[DD-PBE0 on HSE06 geometries] diamond cubic elemental silicon, gallium–boron defect pair (Ga_Si–B_Si), charge -1, spin 1/2, about C3v symmetry, nucleus: Si with 4 Si at 2.36 to 2.37 Å, 6.08 Å from the atom with the most spin, mean of 3 alike (remark: probably depends on the cell's size): net spin on the atom (in its Voronoi cell) = 0.019 electrons
[r2SCAN on HSE06 geometries] 3C-carborundum, hydrogen–vacancy defect pair (H_i–V_Si), 3C polytype, charge -1, spin 1, about C3v symmetry, nucleus: Si with 4 C at 1.83 to 1.91 Å, 1.83 Å from the atom with the most spin, mean of 3 alike: net spin on the atom (in its Voronoi cell) = 0.000 electrons
[HSE06] baddeleyite-type hafnium dioxide, vacancy–nitrogen defect pair (V_O–N_O), charge 0, spin 1/2, on the O site with 4 Hf at a mean 2.20 Å and the O site with 3 Hf at a mean 2.08 Å, about C1 symmetry, nucleus: Hf with 5 O at 2.05 to 2.25 Å and 1 N at 2.08 Å, 3.44 Å from the atom with the most spin: net spin on the atom (in its Voronoi cell) = 0.172 electrons, net s spin on the atom (in its PAW sphere) = 0.001 electrons, net p spin on the atom (in its PAW sphere) = 0.004 electrons, net d spin on the atom (in its PAW sphere) = 0.077 electrons